Calculated properties

Formula & Space group & Functional & Minimum Ge–F interatomic distance [Å] \\
\hline
GeF3 & Fm-3m, No. 225 & r²SCAN & 1.80 \\